DFT results

Within DFT (r2SCAN), CoAg2Al2 in R3m, #160 (spins alternating (11-20) planes) is found to have a net magnetic moment μ of 0.00 Bohr magnetons per atom.
Within WC, MnAu8Cu2 in C2/m, #12 (+1.5% biaxial strain in the (100) plane) is found to have a net magnetic moment μ of 0.38 Bohr magnetons per atom.
Fe2BC3 in Fmm2, #42 was studied in DFT (LDA), where its net magnetic moment μ equals 0.63 Bohr magnetons per atom.
Within DFT (PBEsol), FeCo9Pt2 in P3m1, #156 (+2% biaxial strain in the (11-20) plane) is found to have a net magnetic moment μ of 1.53 Bohr magnetons per atom.